DFT results

Formula; Space group; Case; Theory; Remark; Result
stannite Cu₂HgSiTe₄; I-42m, No. 121; (110) surface plane, HgSiTe₂-terminated, with Te beneath, from the bulk band edges; r2SCAN+rVV10; -; ionization potential 4.97 eV
B₂BiLuO₆; R-3, No. 148; B vacancy (VB), growth conditions most conducive to defect formation; r2SCAN with HSE06 band edges; -; "defect formation energy of the +3 charge state for E_F at the valence band edge 1.97 eV; defect formation energy of the +2 charge state for E_F at the valence band edge 2.13 eV; defect formation energy of the +1 charge state for E_F at the valence band edge 2.83 eV; defect formation energy of the 0 charge state for E_F at the valence band edge 4.26 eV; defect formation energy of the -1 charge state for E_F at the valence band edge 5.74 eV; defect formation energy of the -2 charge state for E_F at the valence band edge 7.72 eV"
β-silicon nitride; P6₃/m, No. 176; Al-Al pair (AlSi–AlSi); HSE06; shallow levels aren't counted; "most positive stable charge state 0 e; lowest stable q -2 e"
HfZrO₄ (HZO); Pc, No. 7; Y-Y pair (YHf–YZr), alloy with ordered site occupancy; HSE06; "the host may rearrange around Y_Hf–Y_Zr(+2); shallow levels aren't counted"; most positive stable charge state 2 e
Mo0.25Rh0.75O2; P42/mnm; random alloy; r2SCAN+U; -; formation energy from the elements -1.33 eV atom⁻¹
pyrite-type tin dioxide; -; S dopant on an O site (SO); DD-RSH-CAM; further charges may be stable; "(+2/+4) defect level above the top of the valence band 2.07 eV; (+2/+4) defect level below the bottom of the conduction band 1.36 eV; (0/+2) defect level above the top of the valence band 2.94 eV; (0/+2) defect level below the bottom of the conduction band 0.48 eV"
Mg₃O₄Zn; Cm, No. 8; -; r2SCAN; -; "E_hull 82 meV per atom; atomization energy per atom 4.80 eV atom⁻¹; ρ 3.56 g/cm^3"
CaS3O10; P21/c; (10-1) surface, ending in half a plane of O over half a plane of O, O, S3O2, CaO4, 2 O, CaO4, S3O2, O and 2 O, from the bulk band edges; r2SCAN; -; ionization potential 8.70 eV
ZnAu2F8; P21/c; Cl on F's site, site 4e at 0.44 0.7 0.28, in the growth that favours it most; r2SCAN with HSE06 band edges; -; energy of defect formation with the Fermi level at the gap centre 1.11 eV
anatase titanium dioxide; -; Mg-H pair (Mg(Ti)–Hᵢ); HSE06; -; "binding energy of the complex (> 0 is attractive) for Fermi energy at mid-gap 0.41 eV; binding energy of the complex (> 0 is attractive) for Fermi energy at the conduction band edge 0.41 eV; binding energy of the complex (> 0 is attractive) for neutral defects 2.70 eV"
Mg₃P₂ (magnesium phosphide); Ia-3, No. 206; P vacancy (VP), 8a site at (0, 0, 0); r2SCAN with HSE06 band edges; -; "unpaired-spin count for q = +3 0.00; unpaired-spin count for q = +2 1; unpaired-spin count for q = +1 0.00; unpaired-spin count for q = 0 1"
Si₇Zr₁₀; P-31m, No. 162; (10-10) surface plane, terminated by 2 Si, with 2 Zr beneath; r2SCAN; -; γ_surf 1.89 J/m2
β-gallium oxide; -; Hf-Zr pair (HfGa–ZrGa); r2SCAN; -; binding energy of the complex (> 0 is attractive) for Hf(Ga)• + Zr(Ga)• → (Hf(Ga)–Zr(Ga))•• -0.26 eV
4H-SiC; P63mc; N on C's site next to Si on C's site; HSE06; -; "binding energy of the complex (> 0 is attractive) for N(C)• + Si(C)× → (N(C)–Si(C))• 0.04 eV; binding energy of the complex (> 0 is attractive) for N(C)• + Si(C)× + 2 e⁻ → (N(C)–Si(C))′ 0.11 eV"
MgO₆Ru₂; P4₂/mnm, No. 136; (110) surface plane, terminated by 2 O, with O beneath, from the bulk band edges; HSE06; -; ionization potential 7.85 eV
tetragonal lanthanum vanadate; I4₁/amd, No. 141; H in an interstitial position (Hᵢ); DD-RSH-CAM; -; "(0/+1) defect level above the top of the valence band 3.27 eV; (0/+1) defect level below the bottom of the conduction band 2.99 eV"
ZnRh2O4; Fd-3m; Zn on Rh's site, in the growth that favours it most; r2SCAN with HSE06 band edges; further charges may be stable; defect formation energy of the -1 charge state for E_F at the valence band edge 1.30 eV
CaTe2O5; P21/c; Te on Ca's site; HSE06; -; "(+2/+4) defect level above the top of the valence band 0.94 eV; (+2/+4) defect level below the bottom of the conduction band 3.78 eV; (0/+2) defect level above the top of the valence band 2.81 eV; (0/+2) defect level below the bottom of the conduction band 1.90 eV; (-1/0) defect level above the top of the valence band 3.52 eV; (-1/0) defect level below the bottom of the conduction band 1.20 eV"
CaZnOS (calcium zinc oxysulfide); P6₃mc, No. 186; N dopant on an O site (NO); r2SCAN with HSE06 band edges; -; emission linewidth at room temperature for electron capture by the 0 charge state 0.47 eV
Sr3MgPtO6; R-3c; self-trapped electron; r2SCAN; -; "self-trapping energy 1.21 eV; level position below the CBM 2.52 eV; distortion energy E_dist 1.31 eV"
perovskite IrO₃Sr; -; -; r2SCAN; -; net magnetic moment μ 0.20 μB per atom
SeSn₂Te; R3m, No. 160; (10-11) surface plane, terminated by a half-occupied layer of Se, with Sn beneath; r2SCAN+rVV10; -; work function φ 3.94 eV
Co3ZnC; Pm-3m; (111) surface, ending in Co3Zn over C; r2SCAN; -; work function φ 4.82 eV
Al₃PdTi₆; P2₁/m, No. 11; neutral Pd vacancy (VPd), Pd-rich conditions; r2SCAN; -; "energy of formation with atoms fixed at their unrelaxed positions 3.06 eV; change in net magnetic moment 1.3 μ_B"
Ru (ruthenium); P6₃/mmc, No. 194; (10-10) surface plane, Ru-terminated, with 2 Ru beneath; r2SCAN; -; isotropic part of the surface stress tensor (positive for tension) 2.8 N/m
CdSeTe₄Zn₄; Imm2, No. 44; (010) surface plane, Te-terminated, with Zn and Zn beneath and, on the other side, Te-terminated, with Zn and CdSe beneath; r2SCAN+rVV10; -; "surface energy averaged over both terminations 0.42 J/m2; tensile surface stress averaged over both faces and all in-plane directions 0.5 N/m"
C12H8Cl2N4Ni; P21/c; (001) surface, ending in N over C, from the bulk band edges; r2SCAN+rVV10; -; ionization potential 6.91 eV
MoSe₄W; P-3m1, No. 164; Se vacancy (VSe), 2d (1/3, 2/3, z) with z = 0.44; r2SCAN+rVV10 with HSE06 band edges; -; "0–0 transition energy for hole capture starting from charge state -1 0.89 eV; reorganization energy for hole capture by the q = -1 defect 0.07 eV; PL band maximum ħω_max for radiative capture of a VBM hole in charge state -1 0.82 eV; emission bandwidth at room temperature for hole capture by a center of charge -1 0.14 eV"
orthorhombic La₂O₅Ti; -; neutral Ti vacancy (VTi), Ti-rich conditions; r2SCAN; -; "energy of formation with atoms fixed at their unrelaxed positions 16.72 eV; change in net magnetic moment 2 μ_B"
triclinic bismuth niobate; -; N dopant on an O site (NO), 2i position, fractional coordinates 0.42, 0.45, 0.23; r2SCAN with HSE06 band edges; -; "(+2/+3) defect level above the top of the valence band 0.67 eV; (+2/+3) defect level below the bottom of the conduction band 3.18 eV"
Ca₃GeI₈; R-3m, No. 166; -; r2SCAN+rVV10; -; calculated minimum direct band gap with spin-orbit coupling 3.12 eV
RbZr2(PO4)3; R-3c; Zr vacancy; r2SCAN with HSE06 band edges; -; "zero-phonon line for electron capture in charge state -3 2.74 eV; Franck-Condon shift d_FC for capture of an electron by a center of charge -3 1.46 eV; mean energy of the phonons coupled to electron capture by a center of charge -3 95 meV; configuration-coordinate crossing-point barrier for electron capture by the -3 charge state 0.28 eV; luminescence band maximum for radiative capture of an electron by the defect with charge -3 1.29 eV; emission linewidth at room temperature for electron capture by the -3 charge state 0.90 eV"